Simulation summary

When tetragonal MgCu₂TiTe₄ (#82) is calculated with DFT-PBE, the formation energy is -0.40 eV per atom.
We ran PET-OMAD-S (machine-learned potential) on rhombohedral HfVMoC₂ (#160) and found that its formation energy is -0.50 eV per atom.
When trigonal carbon dioxide (CO₂) (#152) is calculated with DFT-PBE (remark: doubtful: it includes the strain energy of another functional's geometry), the formation energy is -0.82 eV per atom.
We ran DFT-PBEsol on trigonal Ga₂InAsSb₂ (#156) and found that its formation energy is -0.10 eV per atom.
When trigonal gadolinium scandate (GdScO₃) (#156) is calculated with DFT-PBEsol, the formation energy is -3.52 eV per atom.
When monoclinic Hf₂ZrGeO₈ (#3) is calculated with SCAN (remark: doubtful: it includes the strain energy of another functional's geometry), the formation energy is -3.30 eV per atom.
When trigonal In₃As₂Sb (#156) is calculated with DFT-PBE, the formation energy is -0.18 eV per atom.
We ran DFT-PBEsol on orthorhombic Ta₂WSi₆ (#21) and found that its formation energy is -0.51 eV per atom.